vdW-DF-cx run on Mo3ZrS6Te2 (P3m1, trigonal) finished: density of states within about 0.4 eV of the Fermi level = 0.222 states/eV per atom
r2SCAN run on SnSr2O4 (P42/ncm, tetragonal), Ir_{Sr} defect, substituted fraction x = 1/8 finished: net spin moment of the cell = 1.001 μB, largest spin moment on one atom = 0.659 μB
OFR2 run on D022 Al3Nb, La_{Nb} defect, substituted fraction x = 1/9 (remark: doubtful: it includes the strain energy of another functional's geometry) finished: substitution energy = 2.63 eV
MS-PBEl run on Ba4TeSe3 (Im-3m) finished: mean electron mass = 0.34 m_e
HSE06 run on ZnCsAs (P-6m2, hexagonal), Vac_{Zn}⁰ defect, calculated in a cell of 36 atoms finished: calculated gap between filled and empty levels = 0.229 eV, largest spin moment on one atom = 0.231 μB
r2SCAN run on AlFeMn7Ta3 (P3m1, trigonal), Al_{Ta}⁰ defect (next to 3 Al, 3 Fe, 9 Mn and 1 Ta), calculated in a cell of 36 atoms (remark: doubtful) finished: net spin moment of the cell = 33.96 μB
PBEsol+DMFT run on Ru4CoAl5 (P4/mmm), (110) surface, 4.2 Å film finished: calculated band gap = 0.00 eV
r2SCAN run on AgLaOSe (P4/nmm, tetragonal), La_{i}⁰ defect, calculated in a cell of 32 atoms (remark: doubtful: a label or description may not fit the structure that was computed) finished: largest shift of a host atom = 0.978 Å
HSE06 run on ordered Mg0.2Cd0.8S0.6Se0.4 (P1, triclinic), Se_{S}⁰ defect (next to 1 Cd and 3 Mg), calculated in a cell of 30 atoms finished: calculated widest gap near the Fermi level = 1.849 eV, calculated gap between filled and empty levels = 1.849 eV
HSE06 run on (110)-oriented Ru4Zr5Sc surface (P4/mmm, tetragonal), 9.2 Å thick film finished: calculated band gap = 0.00 eV
GAM run on SnSi10C (Pm), Ga substituting for Si (site 10 of 10), 1 in 40 finished: calculated gap between filled and empty levels = 0.000 eV
PBEsol run on Al2NiRh (Fm-3m, cubic) finished: lowest optical phonon at the zone centre (negative if imaginary) = 169.0 cm⁻¹
rev-vdW-DF2 run on Ga3Pt2Sc3, (10-10) thin film, film thickness ~12 Å, plane indexed on the ordered lattice finished: work function = 3.83 eV
HSE06 run on PtPd7Ge4Si4 (Fmm2, orthorhombic), pair arrangement: intermediate finished: density of states within about 0.4 eV of the Fermi level = 0.210 states/eV per atom
AM05 run on ordered InCl0.25I0.75 (Cmmm, orthorhombic) finished: calculated widest gap near the Fermi level = 1.066 eV, calculated gap between filled and empty levels = 1.066 eV
SOGGA run on (11-20)-oriented ScLuLa2O6 surface (P3m1, trigonal), 7.4 Å thick film finished: ionization energy = 4.10 eV
PBEsol run on AlAgZr, (100) thin film, roughly 11 Å in thickness, outermost Ag sites occupied by Zn finished: mean distance to the nearest neighbour = 2.737 Å, height between the outermost atoms = 8.977 Å, distance from a replaced site to the nearest atom of the rest of the film = 2.663 Å
r2SCAN run on ZrNbNiSi2 (C2/m) finished: density of states within about 0.2 eV of the Fermi level = 0.462 states/eV per atom
HSE06 run on InAlRb2As2O (P1, triclinic) finished: calculated band gap = 1.98 eV
r2SCAN+D3(BJ) run on ZnLiCl3 (C2/m, monoclinic) finished: volume = 22.2 Å³/atom
HSE06 run on (11-20)-oriented Ca2RaAs2 surface (P-3m1, trigonal), 9.7 Å thick film finished: ionization energy = 3.91 eV
LDA run on Sn2ZrS4Se2 (C2/m, monoclinic), two-dimensional structure, layer count 2 finished: electron affinity = 5.93 eV
PBEsol run on Zr5Se4 (I4/m, tetragonal) finished: lowest optical phonon at the zone centre (negative if imaginary) = 87.45 cm⁻¹
PBEsol run on Cu5Pd3Sn3 (Cm) finished: density of states within about 0.4 eV of the Fermi level = 0.307 states/eV per atom
r2SCAN run on CuAl2-type Fe2B, Al_{B} defect, substituted fraction x = 1/8 finished: substitution energy = 1.82 eV
r2SCAN run on Zn2MgSe2Te (P3m1, trigonal), Vac_{Te}⁰ defect (next to 3 Mg and 1 Zn), calculated in a cell of 48 atoms finished: calculated widest gap near the Fermi level = 0.917 eV, calculated gap between filled and empty levels = 0.917 eV
r2SCAN+SOC run on Ga3ZnZr2 (R-3m, rhombohedral), Hf_{Zr} defect, substituted fraction x = 1/8 finished: density of states within about 0.4 eV of the Fermi level = 0.430 states/eV per atom
HSE06 run on NbW6Mo (Cmmm), Hf substituting for Nb, 1 in 4 finished: density of states within about 0.4 eV of the Fermi level = 0.320 states/eV per atom
PBEsol run on Ba2SiO2S2 (P21/m, monoclinic), As_{S} defect (5-fold site), substituted fraction x = 1/8 finished: net spin moment of the cell = 1 μB, largest spin moment on one atom = 0.336 μB
HSE06 run on (11-20)-oriented Al4NiYGe2 surface (R-3m, rhombohedral), 6.1 Å thick film finished: calculated band gap = 0.00 eV
rVV10 run on Pb2MgI6 (C2/m, monoclinic), two-dimensional structure, layer count 3 finished: calculated band gap = 2.36 eV
r2SCAN run on NbWMo2Si8 (I4/mmm), neutral Si vacancy (next to 4 Mo, 5 Si and 1 W), 24-atom cell, from the pure elements finished: defect formation energy = 3.09 eV